Simulation summary

According to r2SCAN meta-GGA, orthorhombic Rh5Ga2Ge [Pbam] has a Rh 4d projected DOS at the Fermi level (states/eV per Rh atom) of 0.65, a Ga 4s projected DOS at the Fermi level (states/eV per Ga atom) of 0.017, a Ga 4p projected DOS at the Fermi level (states/eV per Ga atom) of 0.046, a Ge 4s projected DOS at the Fermi level (states/eV per Ge atom) of 0.014 and a Ge 4p projected DOS at the Fermi level (states/eV per Ge atom) of 0.089.